Formula, Space group, Functional, Remark, Result
NbNi4P16, C2/c, r2SCAN meta-GGA, -, 4d-projected electron count per Nb site in the occupied bands 4.5; occupied Nb 4d band centre relative to EF -3.29 eV; 3d-projected electron count per Ni site in the occupied bands 8.7; occupied Ni 3d band centre relative to EF -3.38 eV; 3p-projected electron count per P site in the occupied bands 3.4; occupied P 3p band centre relative to EF -5.01 eV
C24H16Cl4I2N4O4Ru2, P-1, r2SCAN+rVV10 shifted to the HSE06 gap, -, n(0) 1.95; high-frequency dielectric constant ε∞ 3.81; refractive index n (λ = 589 nm) 2.05; long-wavelength birefringence 0.399; Δn at 589 nm 0.490; reciprocal dispersive power 12
CaPd4Al8, I4/mmm, r2SCAN meta-GGA, -, ρλ along the worst axis 22.0 ×10⁻¹⁶ Ω m²
HfZrS, P3m1, r2SCAN meta-GGA, -, mean Hf Bader volume 20.4 Å3; mean Zr Bader volume 18.7 Å3; mean S Bader volume 20.4 Å3
Ca2VN3, Cmce, r2SCAN meta-GGA, -, "pressure derivative of the band gap 6.3 meV/GPa; calculated volume deformation potential of the band gap aV -0.63 eV; calculated direct band gap deformation potential ∂Eg,dir/∂ln V -0.63 eV; bulk modulus 99.9 GPa"
Ca2 Ga3 Pd9, C2/c, r2SCAN meta-GGA, -, electric field gradient Vzz at Ca -1.06 ×10²¹ V/m²; ηQ(Ca) 0.49; Ca NQCC (absolute value) 1.04 MHz; highest NQR transition frequency for Ca 0.218 MHz
Rb2PdSe2, Immm, r2SCAN meta-GGA, -, r2SCAN Eg w/o SOC 1.13 eV
Rb2 S6 Tm2 Zr1, C2/m, r2SCAN+rVV10, 4f levels left out, formation energy relative to the convex hull 0.0 meV/atom; D_calc 4.38 g cm⁻³